First-principles data

We ran DD-RSH-CAM on Co_In in InAl₃As₄ (indium aluminum arsenide) in P4̄3m (ordered phase of the alloy) and found that its d_min(Co–As), q = 0 is 2.50 Å, its off-centre displacement of the Co atom at charge 0 is 0.00 Å, its d_min(Co–As), q = -1 is 2.49 Å and its off-centre displacement of the Co atom at charge -1 is 0.00 Å.